Experiment gives ZrSiO4 (I41/amd) a formation enthalpy of -2033.4 kJ/mol (zircon, 298 K). With PW91, we obtain for zircon (ZrSiO<sub>4</sub>) a heat of formation of -3.24 eV atom⁻¹. Calculations on the zirconium molybdenum nitride ZrMoN<sub>2</sub> [#164] with PBE yield a heat of formation of -0.84 eV atom⁻¹. Calculations on AgIn<sub>3</sub> intermetallic [#65] with PBEsol yield a heat of formation of 0.05 eV atom⁻¹. With PET-OMAD-S (machine-learned potential), we obtain for the tin zinc sulfide SnZnS<sub>2</sub> [#123] a heat of formation of -0.08 eV atom⁻¹. Experimentally, MnAs (P63/mmc) has a formation enthalpy of -57.7 kJ/mol (NiAs type, 298 K). Calculations on manganese monoarsenide [#194] (started as P63/mmc) with MACE-MPA-0 (machine-learned potential) yield a heat of formation of -0.28 eV atom⁻¹. Calculations on Bi<sub>7</sub>AsSe<sub>4</sub> [#156] with r²SCAN+rVV10 (remark: doubtful: it includes the strain energy of another functional's geometry) yield a heat of formation of -0.16 eV atom⁻¹. Calculations on Pb2HfTiO6 [Fm-3m] with LDA (remark: doubtful: it includes the strain energy of another functional's geometry) yield a heat of formation of -2.80 eV atom⁻¹. With PBEsol, we obtain for the titanium tungsten nitride TiWN<sub>2</sub> [#123] a heat of formation of -1.02 eV atom⁻¹. With PBE, we obtain for the barium hafnium titanium oxide Ba<sub>3</sub>HfTi<sub>2</sub>O<sub>9</sub> [#99] a heat of formation of -3.16 eV atom⁻¹. Calculations on the hafnium zirconium titanium silicide HfZrTi<sub>2</sub>Si<sub>4</sub> [#47] with PBEsol yield a heat of formation of -0.57 eV atom⁻¹. With SevenNet-0+D3(BJ) (machine-learned potential), we obtain for Ga2SeS [R3m] a heat of formation of -0.64 eV atom⁻¹. When BN (P63/mmc) is measured, the formation enthalpy is -60.7 kcal/mol (hexagonal, 298 K, combustion calorimetry). With revTPSS, we obtain for boron nitride [#194] (remark: doubtful: it includes the strain energy of another functional's geometry) a heat of formation of -1.20 eV atom⁻¹.